HF-modified hydroxylated m-HfO2(-111) (2.3 terminal + 2.3 bridging OH/nm², plus 6.1 HF/nm²), recoil ejection of H2O from the surface, kick to the intact H2O along +normal (outward), no covalent anchoring, O topmost atom, cell area 1.31 nm², 0 K by r2SCAN molecular dynamics (remark: not checked against measurements; may be off, as the trajectory didn't conserve energy well; the threshold for a recoil of one of its atoms alone could be quite different) -> threshold recoil energy 0.861 eV, ratio of the threshold recoil energy to the frozen-atom removal energy 0.94